DFT results

AgIn2, thin (101)-oriented layer, thickness ≈ 9 Å, Au substituted for the outermost In by PBE+D3(BJ) (remark: doubtful) -> density of states within about 0.2 eV of the Fermi level 0.406 states/eV per atom
(11-20)-oriented TiNbC surface (No. 156), thickness t = 4.6 Å by DFT-PBEsol -> density of states within about 0.2 eV of the Fermi level 0.679 states/eV per atom
(010)-oriented AgAu2 surface (No. 71), thickness t = 4.1 Å by PBE+D3(BJ) -> density of states within about 0.2 eV of the Fermi level 0.314 states/eV per atom
CoAl7 (No. 10) by DFT-r2SCAN -> density of states within about 0.2 eV of the Fermi level 0.434 states/eV per atom
(11-20)-oriented LiYGa4 surface (No. 187), thickness t = 6.5 Å by DFT-PBE -> density of states within about 0.2 eV of the Fermi level 0.624 states/eV per atom
WSi2 (tungsten disilicide), thin (110)-oriented layer, thickness ≈ 11 Å, Mo substituted for the outermost W by DFT-PBEsol -> density of states within about 0.2 eV of the Fermi level 0.432 states/eV per atom
AgIn (P-6m2), (11-20) surface, 8.1 Å film by DFT-PBE (remark: doubtful) -> density of states within about 0.2 eV of the Fermi level 0.268 states/eV per atom
Nb2C (diniobium carbide) (No. 164), (10-10) surface plane, thickness t = 8.1 Å by DFT-PBEsol -> density of states within about 0.2 eV of the Fermi level 0.885 states/eV per atom